Calculated properties

We ran r2SCAN ΔSCF on an O atom (neighbours Ga at 1.96 Å (which has 4 O), In at 2.12 Å (5 O), Zn at 2.16 Å (4 O), In at 2.23 Å (5 O); 2.07 Å from the defect) at an O vacancy holding one H (charge -1; as H on metal; the missing O was bonded to 1 In, 2 Ga and 1 Zn; nearest metals Ga at 1.8 Å, Ga at 2.1 Å, In at 2.3 Å, Zn at 2.4 Å and In at 3.7 Å) in amorphous InGaZnO4 (remark: not checked against measurements; a learned potential made the glass; metals trap two of the electrons, and in HSE06 such forms are almost never as stable as charge +1; without the cell's charged background, about 0.2 eV higher per unit of positive charge) and found that its core-level O 1s binding-energy shift (relative to its element's mean in the defect-free film) is 0.60 eV.